Computed values

r²SCAN+rVV10 with HSE06 band edges predicts that a cubic Pt(111)/tetragonal ThSiO4(100) stack (remark: this method failed a lab check: a barrier's change between two metals on one substrate) has an Ec − EF at the interface of 3.66 eV and an EF − Ev at the interface of 3.14 eV. r²SCAN+rVV10 with HSE06 band edges gives Fm-3m Ag(111) on Fdd2 Au2O3(010) (remark: this method failed a lab check: a barrier's change between two metals on one substrate) an Ec − EF at the interface of 1.46 eV and an EF − Ev at the interface of 1.04 eV. r²SCAN+rVV10 with HSE06 band edges gives a cubic TiN(100)/rhombohedral NaNO3(11-20) stack (remark: this method failed a lab check: a barrier's change between two metals on one substrate) an Ec − EF at the interface of 0.703 eV and an EF − Ev at the interface of 4.43 eV. r²SCAN+rVV10 with HSE06 band edges predicts that Ni(111) on an orthorhombic perovskite-type LaInO3(100) substrate has an Ec − EF at the interface of 1.64 eV.